First-principles data

crystal	system	theory	remark	result
bare, unpassivated amorphous Al2O3	Al atom (bonded to 3 Cl, and to 2 O of the surface) of intact adsorbed AlCl3, surface concentration Γ = 0.90 nm⁻²	r2SCAN ΔSCF on r2SCAN+rVV10 geometries	not checked against measurements; one small patch, and a learned potential made the glass; partly dissociated, with a bond stretched by over 18%; a bond of the surface opens	core-level Al 2p3/2 binding-energy shift (relative to Al bonded to 3 Cl in gaseous AlCl3) -1.47 eV; initial-state part of the Al 2p3/2 shift (relative to Al bonded to 3 Cl in gaseous AlCl3) -0.50 eV; final-state (screening) part of the Al 2p3/2 shift (relative to Al bonded to 3 Cl in gaseous AlCl3) -0.97 eV
clean AlN(10-10) surface	surface Al atom (bonded to 3 N, and to I of the adsorbate; 0.1 Å below the adsorbate-free surface's top heavy atom) beside reacted SiH2I2 (split into H2ISi (on Al and N) and I (on Al)), surface concentration Γ = 1.08 nm⁻²	HSE06 ΔSCF on r2SCAN+rVV10 geometries	its lab check passed, but had no case like this; other products may be lower	core-level Al 2p3/2 binding-energy shift (relative to the substrate's own line) 0.31 eV